Simulation summary

With HSE06 ΔSCF on r2SCAN+rVV10 geometries, we obtain for a C atom (in C12H28HfO4; bonded to H, O and 2 C; one of 4 alike) of reacted Hf(OiPr)4 (split into C9H21HfO3 (on O) and C3H7O (on Si)) on CH3-terminated amorphous SiO2 (4.1 Si-CH3 nm⁻²) (adsorbed at an areal density of 0.34/nm²) (remark: not checked against measurements; one small patch, and a learned potential made the glass; other products may be lower) a core-level C 1s binding-energy shift (relative to C bonded to H, O and 2 C in gaseous Hf(OiPr)4) of -0.40 eV. Calculations on a C atom (in C5H15N2Sn; bonded to 3 H and Sn) of the adsorbed product of the step O-H* + SnMe(NMe2)3 → O-SnMe(NMe2)2* + HNMe2 on hydroxylated wurtzite ZnO(0001) surface with 5.6 OH per nm² in bridge sites (adsorbed at an areal density of 0.92/nm²) with HSE06 ΔSCF on r2SCAN+rVV10 geometries (remark: not checked against measurements; the slab has an unscreened polarization field; the product may have lower forms) yield a core-level C 1s binding-energy shift (relative to C bonded to 3 H and Sn in gaseous SnMe(NMe2)3) of -3.02 eV. Calculations on a C atom (in C5HF6O2; bonded to H and 2 C) of reacted hexafluoroacetylacetone (enol) (split into C5HF6O2 (on Y) and H (on O)) on fluorinated (111)-oriented bixbyite Y2O3 surface with 3.1 μ-F per nm² (adsorbed at an areal density of 0.52/nm²) with r2SCAN ΔSCF on r2SCAN+rVV10 geometries (remark: not checked against measurements; other products may be lower; less sure, as electrons probably drifted into a level that the hole pulls down) yield a core-level C 1s binding-energy shift (relative to C bonded to H and 2 C in gaseous Hhfac) of -1.85 eV and a final-state (screening) part of the C 1s shift (relative to C bonded to H and 2 C in gaseous Hhfac) of -1.21 eV. With HSE06 ΔSCF on r2SCAN+rVV10 geometries, we obtain for a C atom (in C3H7O; bonded to H, O and 2 C) of the adsorbed product of the step Ti(OiPr)4 → Ti(OiPr)3* + OiPr* on bare, unpassivated (101) surface of the anatase polymorph of TiO2 (adsorbed at an areal density of 0.86/nm²) (remark: not checked against measurements; the product may have lower forms) a core-level C 1s binding-energy shift (relative to C bonded to H, O and 2 C in gaseous Ti(OiPr)4) of -0.09 eV.